Calculated properties

Q: What does r²SCAN give for S on As's site next to interstitial H in zinc-blende GaAs [F-43m] (in its lowest form at each charge)?
A: The relaxation volume (charge 0) is 3.2 Å³, the slope of the formation energy with tensile biaxial strain in the (001) plane (charge 0) is -17 meV/%, the slope of the formation energy with tensile strain under uniaxial stress along [110] (charge 0, minimum over orientations) is -20 meV/% and the slope of the formation energy with tensile strain under uniaxial stress along [110] (charge 0, maximum over orientations) is 3 meV/%.

Q: What does r²SCAN give for P substituting for Si neighboring N in an interstitial position in 4H-SiC [P6$_3$mc] (charge-state-specific ground-state geometry) (remark: not checked against measurements)?
A: The relaxation volume (charge +1, Fermi level at the valence band top) is 8.9 Å³, the relaxation volume (charge +1, Fermi level at the conduction band bottom) is 9.3 Å³, the slope of the formation energy with tensile biaxial strain in the (001) plane (charge +1, Fermi level at the valence band top) is -302 meV/%, the slope of the formation energy with tensile strain under uniaxial stress along [100] (charge +1, Fermi level at the valence band top, minimum over orientations) is -191 meV/% and the slope of the formation energy with tensile strain under uniaxial stress along [100] (charge +1, Fermi level at the valence band top, maximum over orientations) is -5 meV/%.

Q: What does DD-r2SCAN give for C on O's site next to Sr on Zr's site in monoclinic ZrO2 [P21/c] (in its lowest form at each charge) (remark: not checked against measurements)?
A: The relaxation volume (charge -1, Fermi level at the valence band top) is 17.7 Å³ and the relaxation volume (charge -1, Fermi level at the conduction band bottom) is 17.4 Å³.

Q: What does HSE06 give for N on O's site next to interstitial H in HfSiO4 [I41/amd] (in its lowest form at each charge) (remark: not checked against measurements)?
A: The relaxation volume (charge +2, Fermi level at the valence band top) is 4.7 Å³, the relaxation volume (charge +2, Fermi level at the conduction band bottom) is 12.6 Å³, the slope of the formation energy with tensile biaxial strain in the (001) plane (charge +2, Fermi level at the valence band top) is -50 meV/%, the slope of the formation energy with tensile strain under uniaxial stress along [100] (charge +2, Fermi level at the valence band top, minimum over orientations) is -49 meV/% and the slope of the formation energy with tensile strain under uniaxial stress along [100] (charge +2, Fermi level at the valence band top, maximum over orientations) is 1 meV/%.

Task: estimate the DD-r2SCAN result for Al substituting for Ge neighboring an O vacancy defect in alpha-quartz GeO$_2$ (charge-state-specific ground-state geometry) (remark: the pair may not be bound; not checked against measurements).
Answer: relaxation volume (charge -1, Fermi level at the valence band top) -2.6 Å³, relaxation volume (charge -1, Fermi level at the conduction band bottom) -10.2 Å³, slope of the formation energy with tensile biaxial strain in the (001) plane (charge -1, Fermi level at the valence band top) -5 meV/%, slope of the formation energy with tensile strain under uniaxial stress along [100] (charge -1, Fermi level at the valence band top, minimum over orientations) -14 meV/% and slope of the formation energy with tensile strain under uniaxial stress along [100] (charge -1, Fermi level at the valence band top, maximum over orientations) 10 meV/%

Task: estimate the r²SCAN result for N substituting for O neighboring Ti substituting for Mg in MgO (charge-state-specific ground-state geometry) (remark: not checked against measurements).
Answer: relaxation volume (charge 0) 4.1 Å³

Task: estimate the DD-r2SCAN result for N on a lattice site neighboring S on a lattice site in cubic diamond (C) (charge-state-specific ground-state geometry).
Answer: relaxation volume (charge +2, Fermi level at the valence band top) 8.7 Å³, relaxation volume (charge +2, Fermi level at the conduction band bottom) 10.5 Å³, slope of the formation energy with tensile biaxial strain in the (001) plane (charge +2, Fermi level at the valence band top) -458 meV/%, slope of the formation energy with tensile strain under uniaxial stress along [110] (charge +2, Fermi level at the valence band top, minimum over orientations) -288 meV/% and slope of the formation energy with tensile strain under uniaxial stress along [110] (charge +2, Fermi level at the valence band top, maximum over orientations) -165 meV/%

Q: What does r²SCAN give for Mn substituting for Zn in ZnTe (charge-state-specific ground-state geometry) (remark: not checked against measurements)?
A: The relaxation volume (charge 0) is 6.0 Å³, the slope of the formation energy with tensile biaxial strain in the (001) plane (charge 0) is -17 meV/% and the slope of the formation energy with tensile strain under uniaxial stress along [110] (charge 0) is -9 meV/%.

Task: estimate the HSEsol result for Sc substituting for Al neighboring Y substituting for Al in AlN (charge-state-specific ground-state geometry) (remark: not checked against measurements).
Answer: relaxation volume (charge -1, Fermi level at the valence band top) 21.3 Å³, relaxation volume (charge -1, Fermi level at the conduction band bottom) 14.5 Å³, slope of the formation energy with tensile biaxial strain in the (001) plane (charge -1, Fermi level at the valence band top) -571 meV/%, slope of the formation energy with tensile strain under uniaxial stress along [100] (charge -1, Fermi level at the valence band top, minimum over orientations) -219 meV/% and slope of the formation energy with tensile strain under uniaxial stress along [100] (charge -1, Fermi level at the valence band top, maximum over orientations) -186 meV/%

Q: What does r²SCAN give for Mg in an interstitial position in AlAs (in the lowest-energy configuration along its migration path) (remark: not checked against measurements)?
A: The relaxation volume (charge +2, Fermi level at the valence band top) is 16.4 Å³ and the relaxation volume (charge +2, Fermi level at the conduction band bottom) is 10.1 Å³.

Task: estimate the HSE06 result for Ge substituting for Al neighboring Ge substituting for Al in α-Al$_2$O$_3$ [R$\bar{3}$c] (charge-state-specific ground-state geometry) (remark: not checked against measurements).
Answer: relaxation volume (charge 0) 12.9 Å³, slope of the formation energy with tensile biaxial strain in the (001) plane (charge 0) -387 meV/% and slope of the formation energy with tensile strain under uniaxial stress along [100] (charge 0) -136 meV/%

Q: What does r²SCAN give for Si substituting for As neighboring H in an interstitial position in cubic BAs [F$\bar{4}$3m] (charge-state-specific ground-state geometry) (remark: the pair may not be bound; not checked against measurements)?
A: The relaxation volume (charge -2, Fermi level at the valence band top) is 4.8 Å³, the relaxation volume (charge -2, Fermi level at the conduction band bottom) is 7.0 Å³, the slope of the formation energy with tensile biaxial strain in the (001) plane (charge -2, Fermi level at the valence band top, minimum over orientations) is -66 meV/%, the slope of the formation energy with tensile biaxial strain in the (001) plane (charge -2, Fermi level at the valence band top, maximum over orientations) is -64 meV/%, the slope of the formation energy with tensile strain under uniaxial stress along [110] (charge -2, Fermi level at the valence band top, minimum over orientations) is -55 meV/% and the slope of the formation energy with tensile strain under uniaxial stress along [110] (charge -2, Fermi level at the valence band top, maximum over orientations) is -8 meV/%.

Task: estimate the DD-r2SCAN result for Ba substituting for Hf neighboring F substituting for O in m-HfO$_2$ (charge-state-specific ground-state geometry) (remark: not checked against measurements).
Answer: relaxation volume (charge -1, Fermi level at the valence band top) 18.0 Å³, relaxation volume (charge -1, Fermi level at the conduction band bottom) 16.8 Å³, slope of the formation energy with tensile biaxial strain in the (001) plane (charge -1, Fermi level at the valence band top) -376 meV/% and slope of the formation energy with tensile strain under uniaxial stress along [100] (charge -1, Fermi level at the valence band top) -160 meV/%

Task: estimate the DD-r2SCAN result for Ta substituting for Hf neighboring a Hf vacancy defect in ordered Hf$_{0.5}$Zr$_{0.5}$O$_2$ [Pc] (ordered alloy, lowest-energy configuration for each charge state) (remark: not checked against measurements).
Answer: relaxation volume (charge -1, Fermi level at the valence band top) -0.1 Å³, relaxation volume (charge -1, Fermi level at the conduction band bottom) -2.3 Å³, slope of the formation energy with tensile biaxial strain in the (001) plane (charge -1, Fermi level at the valence band top) 99 meV/% and slope of the formation energy with tensile strain under uniaxial stress along [100] (charge -1, Fermi level at the valence band top) 84 meV/%

Task: estimate the r²SCAN result for the Sn–vacancy pair in Nb (in the lowest-energy configuration along its migration path) (remark: a rival form or path lies close; the same calculation in PBEsol missed its lab check).
Answer: relaxation volume -5.0 Å³

Q: What does r²SCAN give for Na substituting for Cd neighboring H in an interstitial position in CdTe (charge-state-specific ground-state geometry) (remark: not checked against measurements)?
A: The relaxation volume (charge 0) is 7.6 Å³, the slope of the formation energy with tensile biaxial strain in the (001) plane (charge 0) is -13 meV/%, the slope of the formation energy with tensile strain under uniaxial stress along [110] (charge 0, minimum over orientations) is -19 meV/% and the slope of the formation energy with tensile strain under uniaxial stress along [110] (charge 0, maximum over orientations) is 7 meV/%.